Computed values

compound; symmetry; functional; result
Na5CaH7; Cmcm, #63; DFT (r2SCAN); "hole effective mass along a 2.6 m_e; effective hole mass parallel to b 2.8 m_e; effective mass of holes in the c direction 5.2 m_e"
Sc4SeS2; R-3m; DFT (r2SCAN); "unscreened plasma frequency 1.50 eV; r.m.s. Fermi speed 1.95 ×10⁵ m/s; figure of merit ρ_0λ 46.8 ×10⁻¹⁶ Ω m²; lowest plasma frequency ω_p 1.15 eV; largest principal plasma frequency 1.65 eV; ρλ product along the best axis 39.3 ×10⁻¹⁶ Ω m²"
AgRhS2; P63/mmc; hybrid DFT (HSE06); calculated VBM–CBM gap 1.63 eV
Zr2AgAu2; P4/mbm; DFT (r2SCAN); ΔE_f -0.41 eV atom⁻¹